| Crystal | Space group | System | Method | Remark | Result |
|---|---|---|---|---|---|
| orthorhombic Pca2_1 Hf₀.₅Zr₀.₅O₂ with La and Si on 12.5% and 6.25% of the cation sites and compensating V_O on 3.12% of the O sites | - | stress-free, one quasi-random Hf13Zr13La4Si2O62 cell | LDA | not checked against measurements | computed VBM–CBM gap (counting any defect levels) 3.63 eV |
| As on Se's site in free-standing monolayer 1T-ZrSe2 | - | - | r²SCAN+rVV10 | such values missed their lab check | ε(1+/1-) − Ev 0.04 eV; Ec − ε(1+/1-) 0.80 eV; position of the +1/-1 defect transition level relative to E_vac -5.94 eV |
| oxygen-deficient Al-doped rutile TiO₂ (2 Ti-site Al and 1 O vacancy in 16 f.u.) | - | lowest arrangement found, (001) film at -2% biaxial strain, space group Fmm2, the ideal rutile cell's axes a ≤ b | PBEsol on r²SCAN+rVV10 geometries | not checked against measurements; the rutile cell can't hold a distortion that may lower it | average aluminum Born charge along a 3.92 e; mean Born charge of aluminum in the b direction 3.92 e; mean aluminum Born dynamical charge along c 3.45 e; average titanium Born charge along a 5.66 e; mean Born charge of titanium in the b direction 5.66 e; mean titanium Born dynamical charge along c 7.07 e |
| beta-zirconium monosilicide | Cmcm | (110) top surface, current in that plane and perpendicular to [001], single crystal with fully diffuse surfaces | r²SCAN + a Boltzmann size-effect model | not checked against measurements; its bulk resistivity comes from a calculation that missed its lab check | square-wire resistivity at 295 K and 5 nm linewidth 55.8 μΩ·cm; square-wire resistivity at 295 K and 10 nm linewidth 35.1 μΩ·cm; square-wire resistivity at 295 K and 20 nm linewidth 24.4 μΩ·cm |
| pristine W(110) surface | - | reaction Cl* + H* → HCl (ligand's removal by adsorbed hydrogen; following HCl → Cl* + H*), 1.13 nm² cell | RPBE//r²SCAN+rVV10 | not checked against measurements | energy change of reaction, final state = separated products 2.05 eV; reaction energy with products still adsorbed 2.14 eV; energy cost of desorbing the gaseous product from the surface -0.09 eV |
| polar orthorhombic (Pca21) Hf₀.₅Zr₀.₅O₂ with Sn on 6.25% of the cation sites | - | (111) film at 0% biaxial strain, one quasi-random Hf15Zr15Sn2O64 cell, single domain, axis 1 the long one and 3 along the polarization as counted from fluorite | LDA | not checked against measurements | piezoelectric modulus d33,f of a laterally clamped film along the surface normal -1.93 pm/V |
| surface vacancy in fcc Al(331) | - | in a larger cell of 135 sites, ideal cut | PBEsol | the same calculation in r2SCAN missed its lab check on pure metals' adatoms | barrier height for migration along the [1̄10] direction 0.54 eV; Em (⊥ [1̄10]) 1.12 eV |
| *CHCHCHCHCCHC + *O → *CCHCHCHCCHC + *OH on Ir(111) | - | - | rev-vdW-DF2 | - | r(C···H) of the scissile bond in the transition structure 1.31 Å; transition-state H–O distance for the bond being formed 1.31 Å; ν‡ (magnitude of the imaginary frequency, fixed slab) 1404 cm^-1; net atomic Bader charges summed over the adsorbate in the transition state -1.25 e; ZPE correction to Ea,fwd -0.15 eV |
| HfO₂:Cd (Pca2₁, 9.38% cation-site substitution, 4.69% of O sites vacant for charge balance) | - | stress-free, one quasi-random Hf29Cd3O61 cell | r²SCAN+rVV10 | - | mean qB(Cd) 1.32 e; mean qB(Hf) 2.72 e; mean qB(O) -1.36 e |
| amorphous Al₂O₃ with 7.2 OH/nm² | - | bis(ethylbenzene)molybdenum adsorbed on a full inhibitor layer of acetic acid (bound by AcOH + OH* → C2H3O2* + H2O; 5.4 per nm²), 1.11 nm² cell, gas at 10 Pa | transition-state theory on r²SCAN+rVV10 | not checked against measurements; one patch of a glass that a learned potential made; the reference layer relaxed to a lower form; the slab has a lower form; with estimated vibrations | log10(equilibrium coverage) of the molecularly adsorbed species at 250 °C, as a fraction of sites and with reactions neglected -7.7 |
| bare anatase TiO₂(101) surface | - | ligand transfer O* + Hacac → O-H* + acac*, which hands acac to a top Ti atom (originally bonded to 5 O), 1.55 nm² cell | transition-state theory on r²SCAN+rVV10 | not checked against measurements; a lower path may exist | log10 of the rate coefficient in s⁻¹ for crossing the activation barrier from the adsorbed state, 150 °C 9.6; log10 of the rate coefficient in s⁻¹ for crossing the activation barrier from the adsorbed state, 250 °C 10.3; log10 of the rate coefficient in s⁻¹ for crossing the activation barrier from the adsorbed state, 350 °C 10.7 |
| one oxygen atom incorporated on the rhodium sublattice of RhAl at 2.3 Å below the Al/Rh-terminated (110) face | - | O relaxes off the site | BEEF-vdW on rescaled rev-vdW-DF2 geometries | the same calculation in rev-vdW-DF2 missed its lab check on pure metals; metastable, as the impurity lies over 1 eV lower away from the site; reference state: run without spin, though it may be magnetic | segregation energy E_seg with respect to the same type of site at a depth of 4.3 Å (negative if this site is favoured) -0.48 eV |
| beta-Si3N4 | P63/m | Sc on Si's site, charge -1, no free-carrier scattering, 1e20 defects/cm³ | r²SCAN + T-matrix and Boltzmann transport | this method missed its lab check on dopants that give free carriers; this method makes the pure crystal's conductivity far too high | average phonon-defect scattering rate at 2 THz due to the mass difference only 0.049 ns⁻¹; average phonon-defect scattering rate at 3 THz due to the mass difference only 0.36 ns⁻¹; average phonon-defect scattering rate at 4 THz due to the mass difference only 0.96 ns⁻¹; average phonon-defect scattering rate at 6 THz due to the mass difference only 8.5 ns⁻¹; average phonon-defect scattering rate at 8 THz due to the mass difference only 21 ns⁻¹; average phonon-defect scattering rate at 12 THz due to the mass difference only 19 ns⁻¹ |
| Ba₂Pd | Pnma | r2SCAN structure, axes b < a < c | LAK | - | ρλ along the a axis at constant λ 25.6 ×10⁻¹⁶ Ω m²; product of bulk resistivity and electron mean free path for current along b, with constant mean free path 27.3 ×10⁻¹⁶ Ω m²; c-axis ρ₀λ figure of merit in the constant-mean-free-path approximation 60.3 ×10⁻¹⁶ Ω m²; constant-mean-free-path ρλ (harmonic mean over the three principal axes) 32.5 ×10⁻¹⁶ Ω m² |
| first transition state in the aqueous cleavage of the Si-H bond of Si(OSiH3)3-H (a cluster model of silicon's native oxide) by acid hydrolysis with H3O⁺ | - | 3 further explicit waters, etchant at 1 mol/L, associative path; at this point: Si-O forms | B3LYP-D4/C-PCM | - | interatomic distance r(Si-H) for the bond to the departing group 1.462 Å; imaginary frequency magnitude 81 cm^-1; Si···O distance for the bond being formed 2.280 Å; angle between the incoming and leaving groups at the reaction center 76 deg |
| Al₇BN₈ | Cm | Ru replacing B, an ordered alloy | r²SCAN with HSE06 band edges | such peaks were too low in GaN | emission peak energy for radiative electron capture in charge state +1 1.93 eV |
| reaction CHCHC* → CHC* + CH* on Si-terminated IrSi(011) (axes b < a < c) | - | - | r²SCAN+rVV10//rev-vdW-DF2 | the same calculation in rev-vdW-DF2 missed its lab check; the barrier may be far too high, as the path may not begin at the reactant's lowest pose | activation energy from the adsorbed reactant 1.89 eV |
| amorphous In-Zn oxide (In:Zn = 5:1) | - | In atom (bonded to 6 O; 3.60 Å from the defect) at an O vacancy holding one H (charge +1; as H on metal; the missing O was bonded to 3 In and 1 Zn; nearest metals In at 2.0 Å, Zn at 2.5 Å, In at 2.6 Å, In at 2.8 Å and In at 3.0 Å) | r²SCAN | such values missed their lab check, which had only other elements; a learned potential made the glass; the sign means little, as η is near 1 | ¹¹⁵In C_Q -202 MHz; quadrupolar asymmetry 0.92 |
| AlSb (aluminum antimonide) | - | O interstitial defect, charge -2, no free-carrier scattering, 1e20 defects/cm³ | PBEsol (partly with r²SCAN force constants) + T-matrix and Boltzmann transport | the same calculation in r2SCAN missed its lab check on dopants that give free carriers; the defect's scattering is probably a little low | mean defect-induced phonon scattering rate at 0.5 THz 0.18 ns⁻¹; mean defect-induced phonon scattering rate at 1 THz 4.0 ns⁻¹; mean defect-induced phonon scattering rate at 1.5 THz 71 ns⁻¹; mean defect-induced phonon scattering rate at 2 THz 110 ns⁻¹; mean defect-induced phonon scattering rate at 3 THz 150 ns⁻¹ |
| bare Ge(100), with buckled dimers (p(2×2)) | - | Cl atom (in Cl2HSi; bonded to Si; one of 2 alike) of reacted SiHCl3 (split into Cl2HSi (on Ge) and Cl (on Ge)), coverage 0.78 per nm² | r²SCAN ΔSCF on r²SCAN+rVV10 geometries | not checked against measurements; other products may be lower | ΔBE(Cl 2p3/2) vs. Cl bonded to Si in SiHCl₃(g) -2.09 eV; Cl 2p3/2 initial-state shift vs. Si-bound Cl in SiHCl₃(g) -0.16 eV; final-state contribution to the Cl 2p3/2 core-level shift relative to Cl bonded to Si in gas-phase SiHCl₃ -1.93 eV |
| bare Rh(111) | - | surface Rh atom (bonded to H and 9 Rh, and to C of the adsorbate; 0.1 Å above the adsorbate-free surface's top heavy atom) beside reacted AlMe2Cl (split into CH3AlCl (on Rh) and CH3 (on Rh)), coverage 1.01 per nm² | r²SCAN on r²SCAN+rVV10 geometries | other products may be lower | Rh Bader charge (ground state) 0.03 e; q_Bader(Rh) with the core hole (hole charge included) -0.08 e |
| TaBr₅···CH₃OH precursor complex on the gas-phase protolysis pathway to Ta(CH₃O)Br₄ + HBr | - | singlet | PW6B95-D3(BJ)//ωB97X-D3(BJ) | not checked against measurements | relative enthalpy ΔH at 298 K (isolated reactants taken as zero) -80.4 kJ mol⁻¹ |
| monoclinic HfO2 | P21/c | W on Hf's site, charge -1, spin 3/2, about C1 symmetry | PBEsol on HSE06 geometries | - | summed spin population Σρ(Hf) 0.21 electrons; summed spin population Σρ(O) 0.73 electrons; summed spin population Σρ(W) 2.06 electrons |
| Si on Al sites at the (211) twin boundary in θ-CuAl₂ | - | one solute atom per 0.74 nm² | PBEsol | not checked against measurements | minimum segregation energy over all sites, relative to a substitutional site in bulk CuAl₂ (negative if bound) -0.08 eV |
| Ta (tantalum) | Im3̄m | beryllium on a tantalum site at a coherent twin boundary (CTB) on (112), after sliding sideways from the ideal structure | r²SCAN | - | Bader charge of Be at the site nearest the fault plane 0.13 e; nearest-neighbor distance of Be on the site nearest the fault plane 2.749 Å; Bader charge of Be far from the fault 0.06 e; distance between Be and its closest neighboring atom, far from the fault 2.797 Å; V_rel (far from the fault) -6.6 Å3 |
| loss of neutral OH from IrO₂(OH)₂⁻ to form IrO₂(OH)⁻ in the gas phase | - | - | ωB97M-V//ωB97X-D3(BJ) | not checked against measurements; unsure, as CCSD(T) disagrees | dissociation energy D_0 2.24 eV |
| NiSi | Pnma | free-standing 0.67 nm thick (010) film, 4 atomic layers, with 3.5 H atoms/nm² adsorbed in an ordered layer on the top face, 300 K, current along [001] | r²SCAN | not checked against measurements | ballistic conductance per width G/W at -0.2 eV relative to the Fermi level 2.73 G₀/nm; ballistic conductance per width G/W at -0.1 eV relative to the Fermi level 2.76 G₀/nm; ballistic conductance per width G/W at +0.1 eV relative to the Fermi level 2.54 G₀/nm; ballistic conductance per width G/W at +0.2 eV relative to the Fermi level 3.61 G₀/nm |
| amorphous InGaZnO_x (In/Ga/Zn molar ratio 4/2/3) | - | Zn atom (bonded to 4 O; to 5 O without the defect; 1.87 Å from the defect) at an O vacancy (charge 0; the missing O was bonded to 2 In, 1 Ga and 1 Zn; nearest metals In at 1.7 Å, Zn at 1.9 Å, In at 2.5 Å, Ga at 2.6 Å and Zn at 3.5 Å) | r²SCAN | such values missed their lab check; a learned potential made the glass; it may ionize in a larger cell | ⁶⁷Zn quadrupolar coupling constant C_Q -8.7 MHz; quadrupolar asymmetry 0.23 |
| gaseous GaMe(NMe3) | - | name: methyl(trimethylamine)gallium | binary-encounter-Bethe (BEB) theory on Hartree-Fock orbitals with an ωB97M-V threshold | not checked against measurements | total ionisation cross section σ_ion for 8 eV electrons 0.444 Å²; total ionisation cross section σ_ion for 10 eV electrons 1.21 Å²; total ionisation cross section σ_ion for 12 eV electrons 2.00 Å²; total ionisation cross section σ_ion for 15 eV electrons 3.41 Å²; total ionisation cross section σ_ion for 20 eV electrons 6.94 Å²; total ionisation cross section σ_ion for 30 eV electrons 12.1 Å² |
| pristine Ti(0001) surface | - | reaction MoO2Cl2 → MoO2Cl* + Cl* (dissociative adsorption), 1.19 nm² cell | r²SCAN+rVV10 | other bonds change too; r2SCAN+rVV10's magnetism here may be an artefact; the saddle covers only a later part of the step | zero-point correction to the activation barrier, from the start of the path -0.01 eV; change in the transition-state energy on including ZPE, versus separated reactants 0.01 eV |
| amorphous InGaZnO_x (In/Ga/Zn molar ratio 2/2/1) | - | O atom (of a hydroxyl; neighbours Zn at 2.00 Å (which has 4 O), Ga at 2.01 Å (6 O), In at 2.31 Å (6 O); H at 0.975 Å; 0.98 Å from the defect) at interstitial H (charge -1; as a hydroxyl; nearest metals Ga at 2.4 Å, In at 2.4 Å, Zn at 2.5 Å, Zn at 2.7 Å and In at 3.1 Å) | HSE06 ΔSCF on r²SCAN geometries | a learned potential made the glass; metals trap two of the electrons, and in HSE06 such forms are almost never as stable as charge +1; includes a lasting rearrangement of the glass; without the cell's charged background, about 0.2 eV higher per unit of positive charge | XPS chemical shift ΔEb of the O 1s level relative to its mean in the defect-free film 1.18 eV |
| gas-phase EI fragmentation AlH(SiH₃) + e⁻ → [Al(SiH₃)]⁺ + H + 2e⁻ | - | - | B2GP-PLYP-D3(BJ)//ωB97X-D3(BJ) | not checked against measurements | 0 K thermochemical limit for the reaction 9.40 eV |